Computed values

Task: estimate the HSE06 (relaxed in HSE06) result for fluorine substituting for oxygen in amorphous indium zinc oxide with In:Zn = 1:5 (site: O, original coordination: 4 Zn (1.96, 1.99, 2.01, 2.09 Å)) (remark: a learned potential made the glass; not checked against measurements; one site in one model; includes a lasting rearrangement of the glass).
Answer: reaction energy of filling the O vacancy (negative if favourable) (from ½F2, charge 0 when empty and +1 when filled, Fermi level at the conduction band minimum) -5.12 eV and reaction energy of filling the O vacancy (negative if favourable) (from ½F2, charge +2 when empty and +1 when filled, Fermi level at the conduction band minimum) -4.55 eV

Q: What does HSE06 (relaxed in HSE06) give for fluorine substituting for oxygen in amorphous gallium zinc oxide with Ga:Zn = 1:2 (avg. over sites) (remark: a learned potential made the glass; not checked against measurements)?
A: The reaction energy of filling the O vacancy (negative if favourable) (from ½F2, charge 0 when empty and +1 when filled, Fermi level at the conduction band minimum) is -4.06 eV and the reaction energy of filling the O vacancy (negative if favourable) (from ½F2, charge +2 when empty and +1 when filled, Fermi level at the conduction band minimum) is -5.06 eV.

Task: estimate the HSE06 (relaxed in HSE06) result for Cl on O's site in amorphous In-Ga-Zn oxide (In:Ga:Zn = 1:4:1) (mean over sites) (remark: a learned potential made the glass; not checked against measurements; the sites that gave a value needn't be typical).
Answer: reaction energy of filling the O vacancy (negative if favourable) (from ½Cl2, charge 0 when empty and +1 when filled, Fermi level at the conduction band minimum) -1.49 eV and reaction energy of filling the O vacancy (negative if favourable) (from ½Cl2, charge +2 when empty and +1 when filled, Fermi level at the conduction band minimum) -2.08 eV

Q: What does r2SCAN meta-GGA give for chlorine substituting for oxygen in amorphous indium gallium oxide with In:Ga = 1:5 (on a threefold-coordinated O site with Ga neighbors at 1.87, 1.91 and 1.92 Å in the pristine host) (remark: a learned potential made the glass; not checked against measurements; one site in one model; includes a lasting rearrangement of the glass)?
A: The reaction energy of filling the O vacancy (negative if favourable) (from ½Cl2, charge 0 when empty and +1 when filled, Fermi level at the conduction band minimum) is -2.17 eV and the reaction energy of filling the O vacancy (negative if favourable) (from ½Cl2, charge +2 when empty and +1 when filled, Fermi level at the conduction band minimum) is -1.49 eV.

Task: estimate the HSE06 (relaxed in HSE06) result for fluorine substituting for oxygen in amorphous gallium zinc oxide with Ga:Zn = 1:5 (site: O, original coordination: 4 Zn (1.82, 2.05, 2.12, 2.18 Å)) (remark: a learned potential made the glass; not checked against measurements; one site in one model).
Answer: reaction energy of filling the O vacancy (negative if favourable) (from ½F2, charge 0 when empty and +1 when filled, Fermi level at the conduction band minimum) -4.19 eV